1. HfTiGe [P4/nmm], neutral Ge-on-Ti antisite, 24-atom cell, from the pure elements: PET-OMat-S (machine-learned potential) defect formation energy 0.3 eV
2. YSc2AlN4 [R-3m], neutral Sc-on-Y antisite, 32-atom cell, from the pure elements: PBEsol defect formation energy -0.8 eV
3. AgSbSe<sub>3</sub> [C2/m, no. 12], neutral antisite selenium on the silver sublattice, vs. pure elements, 30 atoms/cell: r²SCAN defect formation energy 0.9 eV
4. BeAcGeH [P3m1], neutral Ge vacancy, 36-atom cell, from the pure elements: PBEsol defect formation energy 3.6 eV
5. YPdAl<sub>5</sub> [P4/mmm, no. 123], neutral interstitial nitrogen, vs. pure elements, 28 atoms/cell: PET-OMAD-S (machine-learned potential) defect formation energy -0.9 eV
6. Ge<sub>9</sub>Si<sub>7</sub> [Pmm2, no. 25], neutral missing silicon atom (site 4 of 7), supercell size: 32 atoms, chemical potential limit: Ge-rich: AM05 (remark: doubtful: it includes the strain energy of another functional's geometry) defect formation energy 2.5 eV
7. Sr<sub>2</sub>CaPt<sub>6</sub>PdB<sub>2</sub> [P-1, no. 2], neutral missing strontium atom, vs. pure elements, 36 atoms/cell: PBEsol defect formation energy 2.5 eV
8. YNi<sub>11</sub>Si [C2/m, no. 12], neutral missing nickel atom (next to 8 Ni and 2 Si), vs. pure elements, 26 atoms/cell: r²SCAN+rVV10 (remark: doubtful: it includes the strain energy of another functional's geometry) defect formation energy 1.4 eV
9. Al<sub>6</sub>PAs<sub>5</sub> [P-4m2, no. 115], neutral missing aluminum atom (site 2 of 3), vs. pure elements, 48 atoms/cell: HSE06 (remark: doubtful: it includes the strain energy of another functional's geometry) defect formation energy 4.1 eV
10. In3Ga5P2As6 [C2], neutral Ga-on-In antisite (next to 3 As and 1 P), 32-atom cell, from the pure elements: LDA (remark: doubtful: it includes the strain energy of another functional's geometry) defect formation energy -0.2 eV
11. GaAl<sub>4</sub>B<sub>3</sub>P<sub>8</sub> [Cm, no. 8], neutral missing aluminum atom (site 3 of 3), vs. pure elements, 32 atoms/cell: LDA (remark: doubtful: it includes the strain energy of another functional's geometry) defect formation energy 2.7 eV
12. V<sub>2</sub>ZnN [P6<sub>3</sub>/mmc, no. 194], neutral missing vanadium atom, vs. pure elements, 32 atoms/cell: rev-vdW-DF2 (remark: doubtful: it includes the strain energy of another functional's geometry) defect formation energy 2.1 eV